Simulation summary

Rb₃PuO₄(OH)₂·H₂O in P2₁/c
functional: r2SCAN+U
Rb 4p electron count per atom (filled states): 6.0
occupied Rb 4p band centre relative to the VBM: -9.11 eV
Pu 6d electron count per atom (filled states): 1.7
occupied Pu 6d band centre relative to the VBM: -3.09 eV
Pu 5f electron count per atom (filled states): 4.8
occupied Pu 5f band centre relative to the VBM: -1.54 eV